Simulation summary

Crystal & Space group & System & Functional & Remark & Result \\
\hline
reaction Ni(EtCp)2* → Ni(cyclo[C(CHCH3)CHCHCHCH])(EtCp)* + H* on Ni/Si-terminated NiSi(010) (axes b < a < c) & - & - & harmonic transition-state theory on RPBE//rev-vdW-DF2 & may include a sideways shift of the top layer, which this method favours & log10 of the forward rate constant in s⁻¹ at 200 °C 5.1; log10 of the forward rate constant in s⁻¹ at 300 °C 6.4; log10 of the forward rate constant in s⁻¹ at 400 °C 7.4; log10 of the reactive sticking coefficient at 300 °C -8.3 \\
monoclinic HfO2 & - & O-site Se, charge -1, spin 1/2, on the O site with 3 Hf at a mean 2.08 Å, about C1 symmetry, nucleus: Hf with 6 O at 2.13 to 2.25 Å and 1 Se at 2.47 Å, with the most spin & HSE06 hybrid DFT & - & spin density integrated over the atom's Voronoi cell 0.342 electrons; local s-channel spin population (PAW-sphere projection) 0.002 electrons; integrated p spin density inside the atomic PAW sphere 0.003 electrons; integrated d spin density inside the atomic PAW sphere 0.308 electrons \\
As replacing Ga near the interface of Al2O3 on As-terminated GaAs(001) & - & in GaAs, 5.2 Å off interface 2, lower face (001) of GaAs terminated by As against Al2O3, bonded to 4 As & TASK & one site in one model; the same calculation in HSE06 missed its lab check & U_eff (q = +1) 0.35 eV \\
BP:Si (F-43m, N_Si = 6.7×10²⁰ cm⁻³, 1.56% of B sites) & - & periodic charge-neutral doping, pristine r2SCAN lattice constants, SOC not included & TASK on r2SCAN geometries & not checked against measurements & zone-folding-corrected Fermi velocity ratio vF(doped)/vF(undoped band) 0.99; spectral weight of the band crossing EF after unfolding 98 %; Si-derived fraction of the band at the Fermi level EF 2.1 %; pre-doping band weight on the replaced atom at EF 0.6 % \\
product complex of the gas-phase protolysis Ru(acac)3 + HCl → Ru(acac)2Cl + Hacac & - & doublet; Hacac: acetylacetone (enol), acac: acetylacetonate & ωB97M-V//ωB97X-D3(BJ) & not checked against measurements & 298 K enthalpy referenced to the isolated reactants -39.8 kJ mol⁻¹ \\
Ga on Al's site near the interface of Al2O3 on GaN(0001) & - & 4.9 Å into the amorphous Al2O3 from interface 2, the N face, (000-1), of GaN against Al2O3, at a site bonded to 5 O & HSE06 hybrid DFT & one site in one model; one charge is only metastable; includes a wider rearrangement of the stack; not converged with the cell's size; this method missed its lab check; includes rebonding & trap energy ET − Ev in GaN band-edge reference, vertical transition -2 → -1 1.90 eV; reorganisation energy released in charge state -1 after vertical charge transition from -2 1.46 eV; mass-weighted atomic displacement on charge capture or emission, ΔQ (-1/-2) 4.7 amu^½ Å \\
HfSiO4 & I41/amd & Si on Hf's site next to Y on Hf's site, charge -2, spin 1/2, about C1 symmetry, nucleus: O with 2 Si at 1.65 to 1.74 Å and 1 Y at 2.32 Å, 1.74 Å from the atom with the most spin & HSE06 hybrid DFT & - & a_iso(¹⁷O) -29.2 MHz; A_dip(¹⁷O) (A∥ = A_iso + 2A_dip) -7.59 MHz; quadrupolar coupling constant χ of oxygen-17 -4.40 MHz; ηQ 0.76; spin density integrated over the atom's Voronoi cell 0.043 electrons; local s-channel spin population (PAW-sphere projection) 0.003 electrons \\
bare rutile TiO2(110) & - & ordered monolayer of the thiol C6H5F9S (R-SH → RS* + H*, R = 1H,1H,2H,2H-perfluorohexyl, H* on a surface anion), Γ = 2.09 molecules nm⁻², 2/cell & rev-vdW-DF2 & this kind of calculation missed its lab check; sensitive to the slab's thickness; such changes were mostly too negative & work function change upon coating (vacuum level shift, no band bending) 0.11 eV \\
Al(CH3)3* → Al(CH3)2* + CH3* on Rh(100) & - & - & RPBE//rev-vdW-DF2 & it probably has a faster way to split & activation energy from the adsorbed reactant 0.00 eV; apparent activation barrier, referenced to the gas-phase reactant -0.78 eV \\
O vacancy near the interface of a nitrogen-treated SiO2 layer on Si(110) & - & within a-SiO2, 3.4 Å beyond interface 1, first shell of 2 Si & HSE06 hybrid DFT & one site in one model; one charge is only metastable; this method missed its lab check & +2/0 trap level above the silicon valence band edge -0.70 eV; CTL (+2/0) depth below the Si CBM 1.83 eV; defect level (+2/0) above EV of a-SiO2 2.83 eV; trap depth below the conduction band of amorphous SiO2, +2/0 transition 4.64 eV; +1/0 trap level above the silicon valence band edge -1.45 eV; CTL (+1/0) depth below the Si CBM 2.58 eV \\
reaction Ta(N(CH3)2)4(NH3)* → Ta(HN(CH3)2)(N(CH3)2)3(NH2)* on N-terminated ε-TaN(10-11) & - & - & r2SCAN+rVV10//rev-vdW-DF2 & the same calculation in rev-vdW-DF2 missed its lab check; a reactant or product has no intact minimum; further bonds break past the saddle & activation energy from the adsorbed reactant 0.76 eV \\
homogeneous gas-phase protolytic reaction between Pt(NH2)Cl(CO)2 and NH3 producing Pt(NH2)2(CO)2 and HCl & - & - & collision-limit rate theory on PW6B95-D3(BJ)//ωB97X-D3(BJ) & the same calculation in ωB97M-V missed its lab check on rates; no saddle was found, and the real rate may be far lower & common logarithm of an upper bound on the second-order rate coefficient in cm³ molecule⁻¹ s⁻¹ at 100 °C in the infinite-pressure limit -23.1; common logarithm of an upper bound on the second-order rate coefficient in cm³ molecule⁻¹ s⁻¹ at 200 °C in the infinite-pressure limit -20.2; common logarithm of an upper bound on the second-order rate coefficient in cm³ molecule⁻¹ s⁻¹ at 300 °C in the infinite-pressure limit -18.3; common logarithm of an upper bound on the second-order rate coefficient in cm³ molecule⁻¹ s⁻¹ at 400 °C in the infinite-pressure limit -17.0 \\